DFT-r2SCAN run on TiN in Fm-3m, under a constant hydrostatic tension of 2 GPa, in tension along [100], other stresses relaxed, stress and strain counted from the hydrostatic state finished: σ_true at 1% tensile strain = 5.33 GPa, σ_true at 2.5% tensile strain = 12.1 GPa, σ_true at 5% tensile strain = 20.7 GPa, σ_true at 7.5% tensile strain = 26.9 GPa
TASK run on N vacancy in the near-interface region of Si3N4 on polar-face GaN, 6.0 Å into the GaN from interface 2, the N face, (000-1), of GaN against Si3N4, at a site bonded to 4 Ga (remark: one site in one model; shallow levels aren't counted) finished: q(EF = E_VBM), GaN = 1 e, stable charge state at the CBM of GaN = -1 e
DFT-r2SCAN run on amorphous mixed oxide of indium, gallium and zinc in the atomic proportions 1:3:6, Zn atom (bonded to 4 O; 2.79 Å from the defect) at interstitial H (charge -1; as a hydroxyl; nearest metals Zn at 2.5 Å, Zn at 2.5 Å, Zn at 2.6 Å, Zn at 2.8 Å and Zn at 3.0 Å) (remark: not checked against measurements; a learned potential made the glass; it may ionize in a larger cell; metals trap two of the electrons, and in HSE06 such forms are almost never as stable as charge +1; without the cell's charged background, about 0.2 eV higher per unit of positive charge; with the core hole its sign may differ) finished: initial-state Zn 1s binding energy relative to the average for zinc in the defect-free film = 0.16 eV, initial-state zinc 1s core-electron binding energy minus that of the same atom without the defect = 0.02 eV
rev-vdW-DF2 run on HCOOH* dissociation to COOH* + H* on O/Mo(110) with 6.2 O atoms/nm², 1.12 nm² cell (remark: the barrier may be too high, as the path starts above the reactants' lowest state; the layer rearranges into a higher form than its reference, and a lower one may exist) finished: length of the breaking C-H bond in the transition state = 1.42 Å, absolute value of the transition-state imaginary frequency, frozen slab = 498 cm^-1, net Bader charge on the adsorbate in the activated complex = -0.86 e, zero-point energy correction to the forward activation energy = -0.13 eV
harmonic transition-state theory on optB88-vdW//rev-vdW-DF2 run on decomposition of surface-bound SiF2CH3 to surface-bound SiFCH3 and fluorine adatom on Ir(111) (remark: the same calculation in rev-vdW-DF2 missed its lab check on barriers) finished: decadic logarithm of the forward rate coefficient in s⁻¹ at 200 °C = -2.6, decadic logarithm of the forward rate coefficient in s⁻¹ at 300 °C = 0.1, decadic logarithm of the forward rate coefficient in s⁻¹ at 400 °C = 2.0, log10(k_rev/s⁻¹) at 300 °C, per site at unit coverages = 9.7
DFT-r2SCAN run on monoclinic ZrO2 in P2_1/c, no. 14, N replacing O complexed with Si replacing Zr, charge -1, on the O site with 4 Zr at 2.15 to 2.27 Å, atom: Zr with 6 O at 2.09 to 2.24 Å and 1 N at 2.28 Å, 2.3 Å from the defect finished: QTAIM atomic charge of Zr in the ground state = 2.61 e, change in Zr Bader charge relative to the perfect crystal = -0.05 e
HSE06 (relaxed in HSE06) run on N on O's site in amorphous In-Zn oxide (In:Zn = 5:1), Fermi level at the conduction band minimum, against ½N2 and ½O2 (remark: a learned potential made the glass; not checked against measurements, and a related check on crystals missed) finished: root-mean-square deviation of the formation energy from its site average, charge +1 = 0.42 eV, root-mean-square deviation of the formation energy from its site average, charge 0 = 0.24 eV, root-mean-square deviation of the formation energy from its site average, charge -1 = 0.26 eV
ωB97M-V//ωB97X-D3(BJ) run on gaseous Rh(OH2), name: aquarhodium (remark: not checked against measurements; a ground state's spin is unsure; a structure keeps a stray imaginary mode) finished: AIE = 6.20 eV
RPBE//rev-vdW-DF2 run on the reaction Al(Me-amd)(C2H5)* → Al(C2H5)* + Me-amd* on Al/Rh-terminated RhAl(110), Me-amd: N,N'-dimethylacetamidinate finished: forward activation barrier from the adsorbed reactant = 0.53 eV
DFT-HSE06 run on 4H-SiC, B replacing C, 4H polytype, charge 0, spin 1/2, on the quasi-cubic site of C, about C1 symmetry, nucleus: Si with 3 C at 1.87 to 1.91 Å and 1 B at 1.97 Å, 1.97 Å from the atom with the most spin finished: spin density integrated over the atom's Voronoi cell = 0.071 electrons, spin-up minus spin-down s occupation in the atom's PAW sphere = 0.002 electrons, l = 1 component of the spin population in the atom's PAW sphere = 0.041 electrons, d-orbital spin population in the atom's PAW sphere = 0.012 electrons
RPBE run on Ag in Fm-3m, no. 225, B interstitial migration, path: the lowest for long-range travel (remark: a doubtful electronic state; the same calculation in PBEsol missed its lab check) finished: volume of migration, defined as +∂Em/∂p = 4.3 Å³, dE_m/dε for in-plane biaxial strain, (111) plane (ε > 0 in tension, min. over orientations) = -99 meV/%, rate of change of the diffusion barrier with equibiaxial tensile strain in the (111) plane, highest value over orientations = 52 meV/%, smallest signed change in migration barrier per unit tensile strain over all orientations, uniaxial stress along [100] = -27 meV/%, largest (most positive) strain coefficient of the migration energy among orientations, under uniaxial tension along [100] = 45 meV/%
DFT-HSE06 run on 2H-AlN, O replacing N, charge 0, spin 1/2, about Cs symmetry, nucleus: Al with 3 N at 1.88 to 1.94 Å and 1 O at 2.03 Å, with the most spin, mean of 2 alike (remark: this charge is never the stable one; the isotropic part lacks core polarization) finished: smallest-magnitude principal value of the ²⁷Al hyperfine tensor = 183 MHz, intermediate-magnitude principal component of A(²⁷Al) = 184 MHz, largest-magnitude principal value of the ²⁷Al hyperfine tensor = 234 MHz
DFT-PBEsol run on hydroxylated (-111) surface of monoclinic HfO2 with 2.3 terminal OH/nm² and 2.3 bridging OH/nm², band of the C-H stretch of CH bonded to two C (5 modes per cell) at the reacting site after the step OH* + aniline → NHPh* + H2O, 1.3 nm² cell (remark: the product may have lower forms) finished: d_avg of the bonds involved in the stretching mode = 1.097 Å
a collision-limit estimate on PBE0-D3(BJ) with Lindemann falloff run on gas-phase reaction WBr3 → WBr2 + Br (remark: not checked against measurements; a ground state's spin is unsure) finished: log10(k_max / s⁻¹) at 300 °C in 100 Pa N2, with k_max an upper bound on the rate constant = -19.4
scalar-relativistic r²SCAN run on isolated neutral N–Cl atom pair, lowest electronic state found, spin-unrestricted finished: expectation value of the total spin-squared operator S² at r = 0.8 Å = 2.00, expectation value of the total spin-squared operator S² at r = 0.9 Å = 2.01, expectation value of the total spin-squared operator S² at r = 1 Å = 2.01, expectation value of the total spin-squared operator S² at r = 1.1 Å = 2.01, expectation value of the total spin-squared operator S² at r = 1.2 Å = 2.01, expectation value of the total spin-squared operator S² at r = 1.3 Å = 2.01
scalar-relativistic CCSD(T) run on isolated neutral Sr–Y atom pair, lowest electronic state found, head-on collision, by centre-of-mass energy (remark: not checked against measurements) finished: minimum internuclear distance at a collision energy of 30 eV = 1.532 Å, minimum internuclear distance at a collision energy of 100 eV = 1.195 Å, minimum internuclear distance at a collision energy of 300 eV = 0.910 Å, minimum internuclear distance at a collision energy of 1000 eV = 0.641 Å
HSE06 + transition-state theory with a kT/h prefactor run on near-interfacial V_O in an amorphous Al2O3/InGa3Zn2O8 bilayer, both layers amorphous, 2.6 Å into the amorphous InGa3Zn2O8 from interface 1, total charge +1, reaction: H in the O vacancy → the vacancy + H on a nearby anion (remark: one path at one site in one model; the products have a lower arrangement; not checked against measurements) finished: common logarithm of the zero-point-corrected back-reaction rate in s⁻¹ at 125 °C = 3.7, common logarithm of the zero-point-corrected back-reaction rate in s⁻¹ at 400 °C = 7.7
DFT-HSE06 run on polarite (BiPd), r2SCAN structure, axes b < a < c finished: mean Fermi velocity vF = 8.59 ×10⁵ m/s
r²SCAN-D4//ωB97X-D3(BJ) run on reaction TeCl4(g) + e⁻ → TeCl3(g) + Cl⁻(g) (remark: not checked against measurements) finished: thermochemical threshold at 0 K = -1.09 eV
LAK on r²SCAN geometries run on amorphous InGaZnO4 generated with a cooling rate of 3 K/ps, O atom (bonded to 3 In and 1 Ga; 3.87 Å from the defect) at an O vacancy (charge +2; the missing O was bonded to 2 In, 1 Ga and 1 Zn; nearest metals Zn at 2.0 Å, In at 2.4 Å, Ga at 2.6 Å, In at 2.8 Å and Zn at 3.2 Å) (remark: such values missed their lab check; a learned potential made the glass) finished: C_Q(¹⁷O) = -2.61 MHz
r²SCAN on rescaled PBEsol geometries run on Co in P6_3/mmc, no. 194, (0001) cleavage with Zn replacing Co atoms at the fracture plane, 4.78 Zn per nm² or 1 per 4 primitive cells of the plane, neutral cell, cut between atomic planes 1.98 Å apart (remark: the same calculation in PBEsol missed its lab check) finished: segregation energy per Zn atom from the bulk to the relaxed fracture surface (negative for an embrittler) = -0.73 eV, change in relaxed work of separation ΔW_sep/W_sep,0 relative to the pure crystal = -12.7 %
HSE06 on r²SCAN geometries run on amorphous mixed oxide of indium, gallium and zinc in the atomic proportions 5:1:6, Zn atom (bonded to 4 O; to 5 O without the defect; 3.64 Å from the defect) at interstitial H (charge -1; as H on metal; nearest metals Zn at 1.6 Å, Zn at 1.7 Å, In at 2.7 Å, In at 3.4 Å and Ga at 3.6 Å) (remark: such values missed their lab check; a learned potential made the glass; usually not the lowest form at this charge; includes a lasting rearrangement of the glass) finished: C_Q(⁶⁷Zn) = -25.7 MHz
r²SCAN+rVV10 run on a shorted capacitor of polar (Pca21) Hf0.5Zr0.5O2 (001) between NiO2-ended LaNiO3(001) electrodes, 8 cation planes thick, ordered alloy, cubic perovskite LaNiO3 strained to fit the film, abrupt single-domain model, polarization counted from cubic fluorite, planes counted from the interface that the polarization points away from (remark: not checked against measurements; the electrode is strained by up to 6.2%; an electrode reconstructed) finished: DOS at the Fermi level in cation layer 7 = 0.0022 per eV per cation, DOS at the Fermi level in cation layer 8 = 0.016 per eV per cation
DFT-HSE06 run on rock-salt MgO, Sn replacing Mg, in its lowest form at each charge (remark: not checked against measurements) finished: ΔV_rel (q = +2, EF = EV) = 8.3 Å³, charge-state +2 relaxation volume, Fermi level pinned to the conduction band edge = 29.0 Å³, strain derivative of the defect formation energy, dE_f/dε, for biaxial tension in the (001) plane, q = +2, EF at the VBM = -118 meV/%, dE_f/dε (uniaxial stress ∥ [110], tensile ε > 0, q = +2, EF = E_VBM) = -56 meV/%
DFT-r2SCAN run on Pd at the coincidence interface of Mo(001) with TiN(001), substituting for Mo 1.8 Å from the interface plane, one solute atom per 0.79 nm², matched at 8:9 surface cells, rotated by 45°, TiN strained by -0.7% and -0.7% (remark: not checked against measurements; an idealized interface, with no sites tried inside the TiN) finished: E_seg vs. substitutional solute in bulk Mo (E_seg < 0: segregation favored) = -2.66 eV
r²SCAN+rVV10 run on ferroelectric Pca2_1 HfO2(001) film sandwiched between Hf(0001) electrodes under short-circuit conditions, 8 cation planes thick, hcp Hf strained to fit the film, abrupt single-domain model, polarization counted from cubic fluorite, planes counted from the interface that the polarization points away from (remark: not checked against measurements; the electrode is strained by up to 5.6%) finished: average Bader charge of the cations in cation plane 1 = 2.27 e, average Bader charge of the cations in cation plane 2 = 2.65 e, average Bader charge of the cations in cation plane 3 = 2.65 e, average Bader charge of the cations in cation plane 4 = 2.65 e, average Bader charge of the cations in cation plane 5 = 2.65 e, average Bader charge of the cations in cation plane 6 = 2.65 e
B2GP-PLYP-D3(BJ)//ωB97X-D3(BJ) run on gas-phase dissociation SiF3(OEt) → SiF2(OEt) + F (remark: not checked against measurements) finished: bond dissociation energy at 0 K = 6.98 eV
HSE06 on r²SCAN geometries run on ZnO in P6_3mc, no. 186, intrinsic I2 fault on the (0001) plane, under 3% compressive strain along the plane's normal, counting the work against that constant stress (remark: not checked against measurements) finished: planar fault energy = 106 mJ/m²
DFT-PBEsol run on ZrO2 (polar orthorhombic Pca2₁) doped with Mg on 6.25% of the cation sublattice and charge-balanced by vacancies on 3.12% of O sites, stress-free, one quasi-random Zr30Mg2O62 cell (remark: not checked against measurements) finished: K_VRH = 194 GPa, arithmetic mean of the Voigt and Reuss shear moduli = 85 GPa
detailed balance with unit sticking on optB88-vdW//rev-vdW-DF2 run on AlH3(N(CH3)3) adsorbed on W(110) (remark: the same calculation in rev-vdW-DF2 missed its lab check on binding energies) finished: base-10 logarithm of the desorption rate constant in s⁻¹ at 200 °C = -20.6, base-10 logarithm of the desorption rate constant in s⁻¹ at 300 °C = -14.0, base-10 logarithm of the desorption rate constant in s⁻¹ at 400 °C = -9.3
ωB97M-V/SMD//B3LYP-D4 run on the aqueous cleavage of the Si-Si bond of Si(SiH3)2(OH)-SiH3 (a cluster model of silicon) by F⁻, 2 further explicit waters, etchant at 1 mol/L, associative path (remark: this method missed its lab check) finished: Gibbs free energy of activation ΔG‡ at 25 °C for the greatest climb from the reactants or any previously reached minimum = 44.9 kJ mol⁻¹, log10 of the Eyring rate constant per bond (s⁻¹) at 25 °C and 1 M etchant = 4.9, log_10 of the per-bond second-order Eyring rate constant (M⁻¹ s⁻¹) at 25 °C in the dilute limit = 4.9
optB88-vdW//rev-vdW-DF2 run on CH3C(N)NCH(CH2)CH2 adsorbed on Al/Co-terminated CoAl(110) (remark: the same calculation in rev-vdW-DF2 missed its lab check) finished: ΔEf (vs. CH4(g), NH3(g), H2(g)) = 4.20 eV